Relaxed structures from a DFT study of an adatom of Ge on free-standing monolayer 2H-MoTe2

They can include metastable forms and reference structures, such as a clean host or a free molecule. Learned potentials proposed many of the starting structures, and made any amorphous part.

A slab (GeMo36Te72, charge +1, net moment 1 μB), relaxed in HSE06:
109
Lattice="21.0747 0 0 -10.5374 18.2512 0 0 0 20" pbc="T T F"
Te 0.003 2.033 7.217
Te 3.514 2.035 7.177
Te 7.024 2.032 7.162
Te 10.533 2.029 7.157
Te 14.043 2.029 7.164
Te 17.548 2.037 7.156
Te -1.76 5.067 7.178
Te 1.766 5.058 7.185
Te 5.269 5.07 7.175
Te 8.779 5.072 7.16
Te 12.288 5.073 7.153
Te 15.802 5.075 7.164
Te -3.512 8.113 7.159
Te 0.005 8.098 7.18
Te 3.516 8.109 7.172
Te 7.026 8.111 7.166
Te 10.534 8.113 7.16
Te 14.047 8.115 7.157
Te -1.752 11.15 7.164
Te 1.763 11.15 7.168
Te -5.269 11.154 7.159
Te 5.273 11.152 7.172
Te 8.781 11.153 7.175
Te 12.29 11.153 7.162
Te -7.03 14.193 7.167
Te -3.513 14.196 7.158
Te 0.006 14.194 7.164
Te 3.527 14.198 7.179
Te 7.04 14.193 7.185
Te 10.532 14.19 7.177
Te -8.778 17.236 7.164
Te -5.27 17.243 7.167
Te -1.756 17.238 7.159
Te 1.755 17.237 7.159
Te 5.27 17.242 7.178
Te 8.778 17.233 7.216
Mo 10.538 0 8.947
Mo 8.78 3.044 8.948
Mo 12.287 3.049 8.945
Mo 10.537 6.084 8.947
Mo 14.041 6.087 8.945
Mo -5.268 9.125 8.947
Mo 12.292 9.126 8.948
Mo -3.512 12.168 8.947
Mo 14.047 12.162 8.95
Mo -5.269 15.209 8.949
Mo -1.757 15.209 8.947
Mo 3.507 0.005 8.959
Mo 7.029 0.006 8.95
Mo 14.04 0 8.955
Mo 17.537 0.046 8.971
Mo 1.791 3.045 8.991
Mo 5.276 3.039 8.964
Mo 15.8 3.045 8.954
Mo 19.265 3.042 8.971
Mo -3.517 6.093 8.956
Mo 0.005 6.062 8.971
Mo 3.515 6.087 8.968
Mo 7.029 6.086 8.956
Mo -1.76 9.121 8.954
Mo 1.762 9.123 8.961
Mo 5.273 9.123 8.959
Mo 8.782 9.122 8.956
Mo 0.005 12.165 8.952
Mo 3.518 12.164 8.96
Mo 7.024 12.163 8.968
Mo 10.544 12.163 8.964
Mo 1.759 15.215 8.954
Mo 5.29 15.216 8.97
Mo 8.796 15.179 8.991
Mo 12.287 15.211 8.959
Mo -10.502 18.23 8.974
Te -0.029 2.039 10.727
Te 7.04 2.026 10.745
Te 10.536 2.03 10.735
Te 14.032 2.035 10.737
Te 5.281 5.073 10.75
Te 8.787 5.07 10.739
Te 12.289 5.073 10.737
Te 15.791 5.082 10.737
Te -3.519 8.12 10.744
Te -0.001 8.11 10.744
Te 7.03 8.109 10.747
Te 10.54 8.107 10.739
Te 14.048 8.113 10.735
Te 8.785 11.142 10.749
Te 12.302 11.142 10.745
Te -5.266 11.153 10.736
Te -1.757 11.154 10.737
Te 1.756 11.154 10.746
Te -7.018 14.188 10.737
Te -3.511 14.195 10.736
Te 0 14.196 10.737
Te 3.513 14.197 10.744
Te -5.259 17.236 10.737
Te -1.754 17.236 10.736
Te 1.746 17.239 10.744
Te 8.757 17.257 10.729
Te 3.547 2.022 10.767
Te 17.521 2.052 10.775
Te -1.775 5.083 10.753
Te 1.773 5.086 10.767
Te 3.519 8.118 10.752
Te 5.266 11.145 10.752
Te 7.019 14.173 10.766
Te 10.56 14.169 10.766
Te -8.752 17.22 10.763
Te 5.248 17.248 10.752
Ge 20.364 0.413 12.847

A slab (GeMo36Te72, net moment 2 μB), relaxed in HSE06:
109
Lattice="21.0747 0 0 -10.5374 18.2512 0 0 0 20" pbc="T T F"
Te 0.004 2.038 6.928
Te 3.512 2.027 6.948
Te 7.026 2.027 6.94
Te 10.537 2.027 6.94
Te 14.051 2.027 6.948
Te 17.559 2.038 6.928
Te 1.757 5.073 6.94
Te 5.269 5.07 6.94
Te 8.781 5.069 6.944
Te 12.294 5.07 6.94
Te 15.805 5.073 6.94
Te -3.512 8.112 6.944
Te 0 8.112 6.944
Te 3.511 8.112 6.947
Te 7.024 8.111 6.94
Te 10.538 8.111 6.94
Te 14.051 8.112 6.946
Te -5.268 11.153 6.944
Te -1.756 11.153 6.949
Te 1.755 11.153 6.944
Te 5.266 11.15 6.94
Te 8.781 11.154 6.948
Te 12.297 11.15 6.94
Te -3.512 14.194 6.944
Te 0 14.194 6.944
Te 7.018 14.187 6.928
Te 10.545 14.187 6.928
Te -8.77 17.235 6.928
Te -5.265 17.236 6.94
Te -1.756 17.236 6.947
Te 1.752 17.236 6.94
Te 5.258 17.235 6.928
Te -1.756 5.067 6.952
Te -7.027 14.196 6.952
Te 3.514 14.196 6.952
Te 8.781 17.237 6.971
Mo 0.044 0.025 8.72
Mo 7.023 0.002 8.73
Mo 10.54 0.002 8.73
Mo 17.518 0.025 8.719
Mo 1.748 3.048 8.728
Mo 5.273 3.044 8.729
Mo 8.781 3.038 8.729
Mo 12.289 3.044 8.728
Mo 15.815 3.048 8.728
Mo 19.319 3.026 8.73
Mo 0.006 6.086 8.732
Mo 3.513 6.081 8.73
Mo 7.022 6.085 8.729
Mo 10.54 6.085 8.729
Mo 14.049 6.081 8.73
Mo 17.556 6.086 8.732
Mo -5.266 9.127 8.732
Mo -1.756 9.122 8.733
Mo 1.753 9.127 8.732
Mo 5.272 9.126 8.73
Mo 8.781 9.12 8.728
Mo 12.291 9.126 8.73
Mo -3.515 12.169 8.733
Mo 0.003 12.169 8.733
Mo 3.514 12.161 8.732
Mo 7.015 12.171 8.728
Mo 10.548 12.171 8.728
Mo 14.049 12.161 8.731
Mo -5.264 15.213 8.732
Mo -1.756 15.205 8.732
Mo 1.751 15.213 8.732
Mo 5.282 15.217 8.729
Mo 8.781 15.158 8.72
Mo 12.28 15.217 8.729
Mo -7.023 18.24 8.728
Mo 3.511 18.24 8.728
Te 8.781 17.237 10.438
Te 0.005 2.031 10.526
Te 3.512 2.027 10.509
Te 7.025 2.029 10.518
Te 10.537 2.029 10.518
Te 14.05 2.027 10.509
Te 17.557 2.031 10.526
Te -1.756 5.064 10.511
Te 1.758 5.071 10.52
Te 5.27 5.069 10.518
Te 8.781 5.07 10.513
Te 12.293 5.069 10.518
Te 15.804 5.071 10.52
Te -3.513 8.111 10.521
Te 0 8.111 10.521
Te 3.513 8.111 10.515
Te 7.026 8.111 10.518
Te 10.537 8.111 10.518
Te 14.049 8.111 10.515
Te -5.269 11.153 10.521
Te -1.756 11.153 10.518
Te 1.757 11.153 10.521
Te 5.269 11.151 10.52
Te 8.781 11.154 10.508
Te 12.294 11.151 10.52
Te -7.029 14.198 10.511
Te -3.513 14.196 10.521
Te 0.001 14.196 10.521
Te 3.517 14.198 10.511
Te 7.024 14.189 10.526
Te 10.538 14.189 10.526
Te -8.775 17.24 10.526
Te -5.267 17.238 10.52
Te -1.756 17.238 10.515
Te 1.754 17.238 10.52
Te 5.263 17.24 10.526
Ge 8.77 17.262 13.072

A slab (GeMo36Te72), relaxed in HSE06:
109
Lattice="21.0747 0 0 -10.5374 18.2512 0 0 0 20" pbc="T T F"
Te 0.004 2.039 6.935
Te 7.026 2.028 6.948
Te 10.538 2.028 6.949
Te 17.56 2.039 6.935
Te 1.758 5.074 6.948
Te 5.269 5.071 6.948
Te 12.294 5.071 6.949
Te 15.806 5.074 6.948
Te 7.025 8.112 6.949
Te 10.539 8.112 6.949
Te 5.266 11.151 6.948
Te 12.297 11.152 6.949
Te 7.017 14.187 6.935
Te 10.545 14.188 6.935
Te -8.769 17.236 6.935
Te -5.264 17.237 6.948
Te 1.752 17.237 6.948
Te 5.257 17.235 6.934
Te 3.512 2.028 6.957
Te 14.052 2.028 6.957
Te -1.756 5.067 6.961
Te 8.782 5.07 6.953
Te -3.511 8.113 6.952
Te 0 8.113 6.952
Te 3.512 8.113 6.955
Te 14.051 8.113 6.956
Te -5.268 11.154 6.953
Te -1.756 11.154 6.958
Te 1.756 11.154 6.952
Te 8.782 11.156 6.958
Te -7.028 14.198 6.962
Te -3.512 14.195 6.952
Te 0 14.195 6.952
Te 3.515 14.197 6.961
Te -1.756 17.236 6.955
Te 8.781 17.238 6.98
Mo 0.047 0.028 8.727
Mo 7.023 0.003 8.739
Mo 10.54 0.003 8.739
Mo 17.514 0.026 8.726
Mo 1.747 3.05 8.736
Mo 5.274 3.045 8.737
Mo 8.782 3.039 8.737
Mo 12.289 3.045 8.737
Mo 15.816 3.049 8.736
Mo 19.32 3.023 8.738
Mo 0.007 6.087 8.74
Mo 3.514 6.081 8.738
Mo 7.023 6.086 8.737
Mo 10.541 6.086 8.738
Mo 14.05 6.081 8.739
Mo 17.556 6.086 8.74
Mo -5.265 9.128 8.741
Mo -1.756 9.122 8.742
Mo 1.753 9.128 8.741
Mo 5.272 9.127 8.739
Mo 8.782 9.121 8.737
Mo 12.291 9.127 8.739
Mo -3.515 12.17 8.742
Mo 0.003 12.17 8.742
Mo 3.514 12.161 8.74
Mo 7.014 12.173 8.737
Mo 10.549 12.173 8.737
Mo 14.048 12.161 8.741
Mo -5.263 15.215 8.741
Mo -1.756 15.206 8.741
Mo 1.751 15.214 8.74
Mo 5.284 15.219 8.738
Mo 8.78 15.155 8.727
Mo 12.278 15.221 8.739
Mo -7.023 18.24 8.736
Mo 3.512 18.24 8.737
Te 8.782 17.239 10.442
Te 0.006 2.031 10.536
Te 3.513 2.029 10.516
Te 7.026 2.03 10.527
Te 10.538 2.029 10.527
Te 14.051 2.028 10.517
Te 17.558 2.03 10.535
Te -1.755 5.063 10.518
Te 1.759 5.071 10.529
Te 5.27 5.07 10.526
Te 8.782 5.07 10.522
Te 12.293 5.07 10.527
Te 15.805 5.071 10.529
Te -3.512 8.111 10.53
Te 0.001 8.111 10.53
Te 3.514 8.112 10.523
Te 7.026 8.111 10.527
Te 10.537 8.111 10.527
Te 14.05 8.112 10.524
Te -5.269 11.154 10.531
Te -1.756 11.154 10.526
Te 1.757 11.154 10.53
Te 5.269 11.151 10.529
Te 8.782 11.155 10.517
Te 12.294 11.152 10.53
Te -7.03 14.2 10.519
Te -3.513 14.196 10.531
Te 0.001 14.196 10.53
Te 3.518 14.199 10.519
Te 7.024 14.191 10.536
Te 10.537 14.191 10.536
Te -8.776 17.242 10.536
Te -5.266 17.239 10.529
Te -1.756 17.239 10.524
Te 1.754 17.239 10.529
Te 5.264 17.24 10.536
Ge 8.751 17.231 13.066

A slab (GeMo36Te72, charge -1, net moment 1 μB), relaxed in r2SCAN+rVV10:
109
Lattice="21.2375 0 0 -10.6187 18.3922 0 0 0 20" pbc="T T F"
Te 8.802 17.331 6.949
Te 3.556 2.039 7.003
Te 7.081 2.043 7.013
Te 10.622 2.043 7.014
Te 14.158 2.04 7.001
Te 17.699 2.03 6.985
Te -1.756 5.116 6.983
Te 5.301 5.12 7.02
Te 8.847 5.11 7.008
Te 12.392 5.108 7.005
Te 15.943 5.102 7.02
Te 1.782 5.164 6.955
Te -3.535 8.178 7.001
Te 0.002 8.177 7.027
Te 3.543 8.195 7.005
Te 7.078 8.18 7.009
Te 10.621 8.175 7.013
Te 14.163 8.174 7.005
Te -5.307 11.24 7.013
Te -1.768 11.243 7.007
Te 1.767 11.247 7.008
Te 5.302 11.244 7.012
Te 8.845 11.24 7.007
Te 12.389 11.244 7.009
Te -7.077 14.308 7.009
Te -3.535 14.304 7.012
Te 0.001 14.305 7.015
Te 3.532 14.305 7.007
Te 7.062 14.292 7.005
Te 10.606 14.311 7.019
Te -8.836 17.369 7.01
Te -5.292 17.364 7.003
Te -1.764 17.369 7.009
Te 1.768 17.368 7.007
Te 5.306 17.368 7.025
Te 0.042 2.02 7.083
Mo 14.144 0.006 8.803
Mo 15.936 3.035 8.795
Mo 5.315 3.068 8.801
Mo 8.852 3.069 8.803
Mo 12.399 3.067 8.801
Mo 19.413 3.1 8.781
Mo 1.867 3.206 8.789
Mo -3.508 6.14 8.795
Mo 0.017 6.109 8.801
Mo 7.084 6.14 8.802
Mo 10.621 6.126 8.801
Mo 14.158 6.133 8.798
Mo 3.515 6.163 8.802
Mo -5.305 9.19 8.801
Mo -1.781 9.206 8.803
Mo 1.781 9.213 8.806
Mo 5.31 9.204 8.805
Mo 8.847 9.2 8.802
Mo 12.396 9.199 8.8
Mo -7.078 12.263 8.802
Mo -3.532 12.261 8.804
Mo -0.001 12.259 8.806
Mo 3.53 12.268 8.806
Mo 7.074 12.257 8.804
Mo 10.612 12.256 8.801
Mo -8.844 15.323 8.799
Mo -5.3 15.327 8.804
Mo -1.767 15.328 8.806
Mo 1.772 15.329 8.806
Mo 5.299 15.31 8.805
Mo 8.808 15.335 8.8
Mo 10.529 18.24 8.787
Mo -7.038 18.383 8.803
Mo -3.531 18.383 8.805
Mo 0.005 18.386 8.804
Mo 7.105 18.387 8.8
Te 0.04 2.02 10.443
Te 3.549 2.047 10.596
Te 7.08 2.045 10.594
Te 10.623 2.045 10.592
Te 14.163 2.044 10.6
Te 17.711 2.039 10.604
Te -1.758 5.1 10.606
Te 1.779 5.15 10.645
Te 5.301 5.12 10.585
Te 8.849 5.11 10.596
Te 12.395 5.109 10.594
Te 15.944 5.101 10.574
Te -3.536 8.172 10.599
Te 0 8.172 10.581
Te 3.543 8.191 10.604
Te 7.08 8.178 10.598
Te 10.622 8.175 10.59
Te 14.163 8.172 10.595
Te -5.309 11.238 10.592
Te -1.77 11.241 10.603
Te 1.767 11.246 10.605
Te 5.304 11.244 10.598
Te 8.847 11.24 10.598
Te 12.388 11.243 10.594
Te -7.08 14.308 10.595
Te -3.537 14.304 10.598
Te 0 14.305 10.598
Te 3.533 14.306 10.605
Te 7.066 14.295 10.602
Te 10.607 14.312 10.582
Te 8.812 17.341 10.648
Te -8.847 17.37 10.586
Te -5.295 17.365 10.606
Te -1.764 17.37 10.601
Te 1.77 17.37 10.602
Te 5.31 17.373 10.581
Ge -0.185 2.158 13.051

A slab (GeMo36Te72, charge -1, net moment 3 μB), relaxed in r2SCAN+rVV10:
109
Lattice="21.2375 0 0 -10.6187 18.3922 0 0 0 20" pbc="T T F"
Te 3.553 2.039 6.998
Te 7.08 2.042 7.004
Te 10.62 2.043 7.005
Te 14.158 2.041 6.994
Te 17.697 2.032 6.979
Te -1.76 5.116 6.979
Te 5.301 5.12 7.012
Te 8.848 5.108 6.998
Te 12.391 5.108 6.997
Te 15.94 5.103 7.01
Te 1.782 5.165 6.953
Te -3.537 8.177 6.995
Te -0.001 8.178 7.017
Te 3.542 8.199 6.991
Te 7.078 8.178 6.999
Te 10.621 8.174 7.003
Te 14.161 8.173 6.997
Te -5.308 11.239 7.005
Te -1.769 11.243 6.997
Te 1.765 11.247 6.998
Te 5.301 11.245 7
Te 8.845 11.239 6.999
Te 12.389 11.241 6.998
Te -7.077 14.306 7.004
Te -3.535 14.303 7.002
Te 0.001 14.305 7.004
Te 3.531 14.306 6.998
Te 7.059 14.291 6.991
Te 10.605 14.308 7.012
Te 8.806 17.332 6.952
Te -8.838 17.363 6.999
Te -5.294 17.362 6.995
Te -1.765 17.368 7.002
Te 1.768 17.369 6.997
Te 5.306 17.369 7.016
Te 0.041 2.021 7.081
Mo 14.143 0.005 8.794
Mo 17.72 -0.002 8.793
Mo 15.934 3.041 8.788
Mo 5.315 3.066 8.794
Mo 8.851 3.069 8.794
Mo 12.397 3.067 8.793
Mo 19.413 3.098 8.776
Mo 1.865 3.202 8.787
Mo -3.515 6.138 8.789
Mo 0.013 6.112 8.793
Mo 7.086 6.138 8.792
Mo 10.62 6.125 8.792
Mo 14.158 6.131 8.79
Mo 3.518 6.173 8.791
Mo -5.306 9.189 8.793
Mo -1.782 9.207 8.794
Mo 1.781 9.213 8.795
Mo 5.308 9.206 8.793
Mo 8.847 9.198 8.792
Mo 12.395 9.198 8.792
Mo -3.532 12.26 8.795
Mo -0.003 12.259 8.796
Mo 3.53 12.268 8.795
Mo 7.07 12.258 8.793
Mo 10.616 12.253 8.791
Mo 14.156 12.259 8.794
Mo -8.846 15.322 8.793
Mo -5.297 15.327 8.796
Mo -1.766 15.326 8.796
Mo 1.771 15.331 8.796
Mo 5.301 15.31 8.794
Mo 8.802 15.325 8.791
Mo 10.547 18.242 8.787
Mo -7.044 18.374 8.795
Mo -3.533 18.382 8.796
Mo 0.005 18.386 8.795
Te 0.039 2.021 10.434
Te 3.55 2.042 10.59
Te 7.08 2.044 10.585
Te 10.621 2.045 10.583
Te 14.162 2.044 10.59
Te 17.708 2.04 10.596
Te -1.761 5.103 10.597
Te 5.301 5.122 10.573
Te 8.848 5.11 10.587
Te 12.393 5.109 10.586
Te 15.94 5.103 10.57
Te 1.784 5.162 10.631
Te -3.538 8.172 10.59
Te -0.001 8.175 10.572
Te 3.544 8.198 10.595
Te 7.079 8.178 10.585
Te 10.621 8.174 10.58
Te 14.161 8.171 10.586
Te -5.309 11.237 10.583
Te -1.77 11.241 10.594
Te 1.766 11.246 10.593
Te 5.303 11.244 10.587
Te 8.846 11.239 10.585
Te 12.388 11.24 10.587
Te -7.079 14.305 10.585
Te -3.535 14.302 10.59
Te 0.001 14.305 10.588
Te 3.533 14.306 10.593
Te 7.061 14.29 10.595
Te 10.604 14.307 10.572
Te 8.81 17.332 10.631
Te -8.842 17.363 10.588
Te -5.295 17.363 10.597
Te -1.764 17.369 10.59
Te 1.769 17.37 10.594
Te 5.308 17.372 10.572
Ge -0.125 2.121 13.047

A slab (GeMo36Te72, charge -1, net moment 1 μB), relaxed in r2SCAN+rVV10:
109
Lattice="21.2375 0 0 -10.6187 18.3922 0 0 0 20" pbc="T T F"
Te 0 2.061 7.15
Te 10.624 14.284 7.128
Te 3.529 2.042 7.187
Te 7.074 2.036 7.188
Te 10.618 2.038 7.187
Te 14.162 2.038 7.197
Te 17.701 2.041 7.184
Te -1.769 5.109 7.194
Te 1.767 5.115 7.183
Te 5.304 5.109 7.179
Te 8.846 5.104 7.186
Te 12.39 5.105 7.187
Te 15.931 5.107 7.186
Te -3.537 8.176 7.19
Te -0.002 8.179 7.185
Te 3.534 8.177 7.188
Te 7.074 8.173 7.181
Te 10.619 8.171 7.177
Te 14.163 8.173 7.188
Te -5.305 11.241 7.187
Te -1.769 11.241 7.195
Te 1.767 11.242 7.191
Te 5.303 11.24 7.18
Te 8.848 11.239 7.184
Te 12.39 11.238 7.184
Te -7.08 14.303 7.198
Te -3.543 14.304 7.198
Te 0 14.305 7.194
Te 3.544 14.308 7.2
Te 7.074 14.299 7.182
Te -8.85 17.352 7.204
Te -5.308 17.367 7.181
Te -1.77 17.365 7.196
Te 1.77 17.367 7.194
Te 5.31 17.374 7.185
Te 8.854 17.355 7.222
Mo 3.565 0.003 8.968
Mo 10.62 0.001 8.986
Mo 17.665 0.02 8.983
Mo 0.017 0.064 8.967
Mo -1.761 3.054 8.977
Mo 1.747 3.074 8.973
Mo 5.305 3.073 8.975
Mo 8.849 3.06 8.979
Mo 12.384 3.063 8.982
Mo 15.936 3.07 8.984
Mo 0.004 6.142 8.98
Mo 3.539 6.131 8.977
Mo 7.073 6.13 8.975
Mo 10.618 6.131 8.976
Mo 14.16 6.127 8.98
Mo 17.693 6.133 8.982
Mo -5.306 9.199 8.982
Mo -1.766 9.196 8.985
Mo 1.764 9.199 8.983
Mo 5.307 9.199 8.978
Mo 8.849 9.187 8.971
Mo 12.384 9.189 8.974
Mo -7.074 12.25 8.981
Mo -3.54 12.257 8.988
Mo 0.001 12.263 8.988
Mo 3.539 12.255 8.984
Mo 7.068 12.254 8.975
Mo 10.62 12.282 8.963
Mo 8.904 15.245 8.965
Mo -5.305 15.336 8.992
Mo -1.768 15.321 8.99
Mo 1.766 15.325 8.989
Mo 5.315 15.341 8.988
Mo 12.324 15.27 8.976
Mo -3.544 18.385 8.984
Mo 3.541 18.382 8.988
Te 0.002 2.047 10.794
Te 3.531 2.046 10.765
Te 7.071 2.043 10.77
Te 10.616 2.045 10.779
Te 14.16 2.043 10.773
Te 17.702 2.05 10.785
Te -1.767 5.105 10.769
Te 1.768 5.11 10.774
Te 5.306 5.109 10.772
Te 8.846 5.108 10.767
Te 12.386 5.109 10.772
Te 15.928 5.11 10.778
Te -3.539 8.174 10.777
Te 0 8.175 10.781
Te 3.539 8.174 10.77
Te 7.079 8.174 10.767
Te 10.616 8.174 10.769
Te 14.155 8.175 10.77
Te -5.312 11.238 10.782
Te -1.768 11.238 10.781
Te 1.77 11.238 10.781
Te 5.311 11.236 10.778
Te 8.853 11.24 10.759
Te 12.379 11.24 10.765
Te -7.096 14.302 10.763
Te -3.543 14.303 10.783
Te 0 14.303 10.785
Te 3.546 14.304 10.775
Te 7.094 14.297 10.765
Te 10.614 14.308 10.835
Te -8.899 17.339 10.821
Te 8.894 17.337 10.765
Te -5.314 17.373 10.788
Te -1.773 17.37 10.778
Te 1.768 17.37 10.782
Te 5.308 17.372 10.791
Ge 10.537 17.249 12.872

A slab (GeMo36Te72, charge -1, net moment 3 μB), relaxed in HSE06:
109
Lattice="21.0747 0 0 -10.5374 18.2512 0 0 0 20" pbc="T T F"
Te 1.77 5.146 6.946
Te 8.723 17.188 6.946
Te 3.522 2.024 7.023
Te 7.027 2.026 7.008
Te 10.541 2.028 7.01
Te 14.051 2.024 6.999
Te 17.567 2.013 6.988
Te -1.74 5.075 6.988
Te 5.259 5.083 7.021
Te 8.78 5.069 7.006
Te 12.299 5.068 7.002
Te 15.823 5.061 7.021
Te -3.508 8.114 6.999
Te -0.001 8.12 7.025
Te 3.517 8.144 6.996
Te 7.025 8.117 7.001
Te 10.54 8.111 7.009
Te 14.054 8.109 7.002
Te -5.266 11.151 7.01
Te -1.756 11.158 7.001
Te 1.751 11.164 7.001
Te 5.26 11.16 7.005
Te 8.777 11.152 7.001
Te 12.295 11.156 7.005
Te -7.022 14.196 7.008
Te -3.508 14.192 7.008
Te -0.001 14.197 7.009
Te 3.501 14.196 7.001
Te 7 14.177 6.996
Te 10.522 14.199 7.021
Te -8.772 17.232 7.023
Te -5.24 17.222 6.987
Te -1.751 17.237 7.008
Te 1.753 17.236 7.001
Te 5.262 17.235 7.025
Te 0.051 1.999 7.105
Mo 14.03 0.006 8.793
Mo 5.286 3.045 8.795
Mo 8.785 3.041 8.792
Mo 12.305 3.044 8.791
Mo 15.813 3.01 8.789
Mo 19.264 3.074 8.78
Mo 1.849 3.228 8.796
Mo -3.48 6.095 8.789
Mo 0.018 6.071 8.794
Mo 3.49 6.137 8.792
Mo 7.03 6.097 8.791
Mo 10.542 6.078 8.79
Mo 14.05 6.085 8.789
Mo -5.264 9.116 8.791
Mo -1.771 9.141 8.793
Mo 1.769 9.15 8.793
Mo 5.271 9.136 8.791
Mo 8.779 9.128 8.789
Mo 12.302 9.126 8.79
Mo -7.022 12.166 8.792
Mo -3.504 12.166 8.793
Mo -0.002 12.167 8.794
Mo 3.5 12.176 8.792
Mo 7.017 12.161 8.79
Mo 10.529 12.157 8.79
Mo -5.256 15.209 8.795
Mo -1.754 15.209 8.794
Mo 1.756 15.213 8.794
Mo 5.255 15.188 8.793
Mo 8.724 15.203 8.791
Mo 12.3 15.194 8.795
Mo 10.424 18.079 8.795
Mo -6.955 18.211 8.797
Mo -3.505 18.242 8.795
Mo 0.006 18.246 8.793
Mo 7.046 18.244 8.794
Te 0.048 2 10.428
Te 3.525 2.025 10.572
Te 7.029 2.027 10.581
Te 10.543 2.029 10.574
Te 14.053 2.027 10.583
Te 17.576 2.021 10.592
Te -1.743 5.063 10.592
Te 5.26 5.086 10.564
Te 8.781 5.071 10.576
Te 12.3 5.07 10.578
Te 15.822 5.062 10.558
Te 1.775 5.151 10.645
Te -3.509 8.111 10.583
Te -0.002 8.12 10.563
Te 3.519 8.145 10.587
Te 7.026 8.117 10.579
Te 10.54 8.111 10.571
Te 14.054 8.108 10.578
Te -5.266 11.149 10.574
Te -1.756 11.158 10.586
Te 1.752 11.164 10.586
Te 5.261 11.159 10.577
Te 8.778 11.151 10.579
Te 12.293 11.155 10.576
Te -7.021 14.193 10.58
Te -3.508 14.191 10.581
Te 0 14.197 10.579
Te 3.502 14.195 10.586
Te 7.001 14.174 10.587
Te 10.519 14.196 10.563
Te -8.771 17.228 10.573
Te -5.239 17.221 10.605
Te -1.749 17.237 10.581
Te 1.754 17.236 10.586
Te 5.262 17.236 10.563
Te 8.721 17.182 10.644
Ge -0.205 2.13 13.054

A slab (GeMo36Te72, charge -2, net moment 4 μB), relaxed in r2SCAN+rVV10:
109
Lattice="21.2375 0 0 -10.6187 18.3922 0 0 0 20" pbc="T T F"
Te 0.023 2.037 7.032
Te 7.079 2.044 7.034
Te 10.621 2.041 7.014
Te 14.161 2.038 7.015
Te 17.706 2.021 7.032
Te 3.557 2.095 6.983
Te -1.764 5.101 7.017
Te 1.771 5.129 7.015
Te 5.308 5.129 7.017
Te 8.848 5.112 7.014
Te 12.391 5.111 7.02
Te 15.933 5.104 7.015
Te -3.542 8.173 7.021
Te -0.003 8.176 7.017
Te 3.533 8.184 7.013
Te 7.069 8.178 7.017
Te 10.615 8.179 7.015
Te 14.157 8.181 7.015
Te -5.313 11.248 7.017
Te -1.77 11.236 7.017
Te 1.765 11.237 7.018
Te 5.294 11.236 7.009
Te 8.825 11.228 7.007
Te 12.373 11.258 7.032
Te -7.073 14.328 7.032
Te -3.522 14.296 7.015
Te 0.006 14.294 7.013
Te 3.529 14.294 7.009
Te 7.062 14.295 7.037
Te 10.562 14.278 6.964
Te 8.798 17.335 6.965
Te -5.255 17.359 6.982
Te -1.753 17.359 7.017
Te 1.769 17.36 7.017
Te 5.288 17.356 7.007
Te -8.817 17.388 7.139
Mo 3.741 0.115 8.811
Mo -1.761 3.066 8.809
Mo 1.813 3.106 8.813
Mo 5.301 3.099 8.809
Mo 8.863 3.074 8.806
Mo 12.391 3.06 8.806
Mo 15.927 3.061 8.806
Mo -3.538 6.124 8.808
Mo 0.001 6.139 8.81
Mo 7.082 6.141 8.807
Mo 10.615 6.135 8.806
Mo 14.166 6.135 8.806
Mo 3.533 6.155 8.81
Mo -5.314 9.201 8.808
Mo -1.768 9.197 8.809
Mo 1.765 9.198 8.81
Mo 5.297 9.205 8.809
Mo 8.84 9.195 8.807
Mo 12.384 9.197 8.805
Mo 7.059 12.233 8.809
Mo -7.073 12.269 8.808
Mo -3.532 12.258 8.81
Mo -0.001 12.257 8.81
Mo 3.536 12.259 8.81
Mo 10.562 12.272 8.806
Mo 12.286 15.186 8.804
Mo -5.252 15.345 8.813
Mo -1.752 15.308 8.81
Mo 1.772 15.311 8.809
Mo 5.275 15.324 8.809
Mo 8.851 15.328 8.81
Mo 7.06 18.338 8.806
Mo -3.514 18.368 8.809
Mo 0.011 18.39 8.807
Mo 3.535 18.384 8.807
Mo 10.447 18.375 8.805
Te -8.815 17.389 10.409
Te 0.021 2.034 10.59
Te 7.082 2.045 10.582
Te 10.622 2.042 10.599
Te 14.161 2.039 10.597
Te 17.704 2.02 10.583
Te 3.56 2.098 10.643
Te -1.766 5.1 10.601
Te 1.771 5.13 10.608
Te 5.31 5.13 10.602
Te 8.849 5.112 10.599
Te 12.391 5.111 10.592
Te 15.932 5.103 10.598
Te -3.543 8.172 10.596
Te -0.004 8.176 10.604
Te 3.534 8.185 10.606
Te 7.071 8.178 10.598
Te 10.616 8.178 10.597
Te 14.155 8.181 10.598
Te -5.315 11.247 10.601
Te -1.77 11.235 10.603
Te 1.766 11.237 10.602
Te 5.295 11.236 10.61
Te 8.827 11.227 10.608
Te 12.371 11.256 10.582
Te -7.077 14.328 10.59
Te -3.521 14.295 10.609
Te 0.007 14.295 10.607
Te 3.529 14.295 10.61
Te 7.062 14.295 10.583
Te -5.251 17.361 10.644
Te -1.751 17.36 10.601
Te 1.769 17.362 10.599
Te 5.288 17.358 10.608
Te 10.566 14.277 10.653
Te 8.799 17.339 10.652
Ge -8.875 17.333 13.036
